Computed values

amorphous SiO2 with 4.1 OH per nm², etch step (*O)Si(OH)3 + HF(g) → *OH + SiF(OH)3(g) (HF breaking the last Si-O back bond; once the site has reacted with 2 H2O), at the Si that starts bonded to O at 1.61, O at 1.61, O at 1.63 and O at 1.65 Å, whose 1.63 Å bond breaks, 1.45 nm² cell
functional: HSE06-D3(BJ)//r²SCAN+rVV10 with a ωB97M-V cluster correction
remark: r2SCAN+rVV10 missed its lab check on barriers; one patch of a glass that a learned potential made; one site of one small amorphous model; the surface is metastable, as it has a lower form
reaction barrier measured from the adsorbed initial state: 1.54 eV
energy of the transition state with respect to the infinitely separated reactants: 0.91 eV
reverse activation energy relative to the adsorbed products: 1.66 eV

Si(001)-(2×1):H surface, apart from the reacting sites, reaction GeCl2(g) → GeCl2* (addition to dangling bonds; the Ge atom bridges the two sites) at the two atoms of one dimer (bare Si and bare Si), surface cell area 2.36 nm²
functional: r²SCAN+rVV10
remark: this method missed its lab check on barriers; a barrierless path may exist; a lower path may exist
activation energy with respect to the adsorbed reactant: 1.30 eV
ETS − E(separated reactants): -1.02 eV
activation energy of the reverse reaction: 0.89 eV

Si0.5Ge0.5(100), with OH on each dimer's Si and H on its Ge, on alternate sides of the row, reaction O-H* + SiMe3(NMe2) → O-SiMe3* + HNMe2 (first ligand exchange), surface cell area 1.22 nm²
functional: HSE06-D3(BJ)//r²SCAN+rVV10
remark: r2SCAN+rVV10 missed its lab check on barriers; one random arrangement of the alloy
activation energy with respect to the adsorbed reactant: 0.50 eV
ETS − E(separated reactants): -0.37 eV
reverse activation energy from the adsorbed products: 1.07 eV

hydroxylated monoclinic HfO2(-111) surface with terminal and bridging OH densities of 2.3 and 2.3 nm⁻², respectively, reaction O-H* + SiPh(OMe)3 → O-SiPh(OMe)2* + MeOH (first ligand exchange), surface cell area 1.31 nm²
functional: HSE06-D3(BJ)//r²SCAN+rVV10
remark: r2SCAN+rVV10 missed its lab check on barriers; a higher saddle may lie on the way; the saddle covers only a later part of the step
activation barrier from the start of the path: 0.79 eV
ETS − E(separated reactants): -1.79 eV
reverse activation energy from the adsorbed products: 1.62 eV
ΔE‡_overall, largest rise from any state to a subsequent one, desorption step included: 1.15 eV

TiN (100), bare, reaction ZnEt2 → C4H9Zn* + H* (by C-H scission, with the H going to the surface's N; ZnEt2 = diethylzinc), 1.16 nm² surface unit cell
functional: optB88-vdW//r²SCAN+rVV10
remark: r2SCAN+rVV10 missed its lab check on barriers
energy barrier with respect to the adsorbed state: 1.40 eV
energy of the transition state with respect to the separated reactants: 0.36 eV

H-passivated 4H-SiC(0001) surface with bilayer steps, reaction H* + H* → H2(g) (recombinative desorption) at two neighbouring atoms of a step's edge (C-H and C-H), surface cell area 2.62 nm²
functional: rev-vdW-DF2//r²SCAN+rVV10
remark: r2SCAN+rVV10 missed its lab check on barriers; a higher saddle may lie on the way; a spin crossing wasn't calculated; the saddle covers only part of the step
ΔE‡: 4.55 eV

a-Si3N4 with an areal density of 4.3 per nm² for NH2 and 4.3 per nm² for NH, reaction [C5H7O2]* + Hf(OtBu)4 → OtBu* + [C5H7O2]Hf(OtBu)3 (Hf(OtBu)4 = tetrakis(tert-butoxo)hafnium) at a full inhibitor layer of acetylacetone (enol) (bound by Hacac + NH2* → C5H7O2* + NH3; 3.4 per nm²), less one molecule per cell,, 1.16 nm² surface unit cell
functional: HSE06-D3(BJ)//r²SCAN+rVV10
remark: not checked against measurements; crowded by its periodic images; from a constrained structure, not a true saddle; its edge-sharing tetrahedra may be unusually reactive; one patch of a glass that a learned potential made; the slab has a lower form
energy barrier with respect to the adsorbed state: 5.31 eV

hydroxylated wz-ZnO(0001) with 5.6 bridging OH per nm², reaction O-H* + SiH(NMe2)3 → O-SiH(NMe2)2* + HNMe2 (first ligand exchange), surface cell area 1.08 nm²
functional: HSE06-D3(BJ)//r²SCAN+rVV10
remark: r2SCAN+rVV10 missed its lab check on barriers; a higher saddle may lie on the way; the polar slab has an unscreened field
activation energy with respect to the adsorbed reactant: 0.76 eV
ETS − E(separated reactants): -0.60 eV
reverse activation energy from the adsorbed products: 0.21 eV
ΔE‡_overall, largest rise from any state to a subsequent one, desorption step included: 1.24 eV

hydroxylated α-Al2O3(0001) with 15.3 bridging OH/nm², reaction O-H* + (O)2MoCl3* → (O)3MoCl2* + HCl (later ligand exchange; following O-H* + MoCl5 → O-MoCl4* + HCl and then O-H* + O-MoCl4* → (O)2MoCl3* + HCl; the grafted Mo is bonded to two O and one OH of the surface), surface cell area 1.37 nm²
functional: rev-vdW-DF2//r²SCAN+rVV10
remark: r2SCAN+rVV10 missed its lab check on barriers; a higher saddle may lie on the way
activation energy from an intermediate: 0.77 eV
backward barrier from an intermediate: 0.50 eV
ΔE‡_overall, largest rise from any state to a subsequent one, desorption step included: 0.92 eV

H-Ge(100) surface (2×1, 1 H on each dimer atom), etch step (*Ge)2(*GeH)GeH + CF3(g) → (*Ge)2(*GeH)Ge• + CHF3(g) (CF3• taking H), 1.28 nm² supercell
functional: r²SCAN+rVV10
remark: this method missed its lab check on barriers; no saddle was found; semilocal DFT tends to lower or remove radicals' barriers
energy barrier measured from the path's initial state: 0.00 eV
ΔE_overall (maximum of later-state minus earlier-state energy, incl. desorption): 0.18 eV